Calculated properties

a-InGaZnO4 cooled at a rate of 3 × 10¹² K/s, O atom (bonded to 1 In and 2 Ga; 3.59 Å from the defect) at interstitial H (charge -1; as a hydroxyl; nearest metals Zn at 2.3 Å, Ga at 2.3 Å, In at 2.5 Å, Ga at 2.8 Å and In at 2.8 Å); r2SCAN meta-GGA (remark: such values missed their lab check; a learned potential made the glass; it may ionize in a larger cell; metals trap two of the electrons, and in HSE06 such forms are almost never as stable as charge +1); C_Q(¹⁷O): 6.24 MHz; asymmetry parameter η of the electric field gradient tensor: 0.16